First-principles data

When Na2SiO3 (Cmc21) is measured, the density is 2.614 g/cm³. At the DFT (r2SCAN) level, Na₂SiO₃ [Cmc2₁] shows a calculated density of 2.65 g/cm3, a decomposition energy ΔEd (compound minus competing phases) of -46 meV per atom and an energy of cohesion of 5.11 eV/atom.
According to DFT (r2SCAN), MoGa₇In₈F₃₂ [P1̄] has a bulk modulus B of 31 GPa.